* monoclinic Ni2Te3O8(1 1 0) slab [C2/c, #15], O-terminated, with Ni beneath: r2SCAN+U moment within spheres of topmost atoms (Ni) 1.61 μB
* 4H-SiC [P6_3mc, #186], C_i–P_Si center: DFT-HSE06 transition level above valence band (+3/+2) 0.20 eV, transition level below conduction band (+3/+2) 2.94 eV, transition level above valence band (+2/+1) 0.74 eV, transition level below conduction band (+2/+1) 2.40 eV, transition level above valence band (+1/0) 1.57 eV, transition level below conduction band (+1/0) 1.57 eV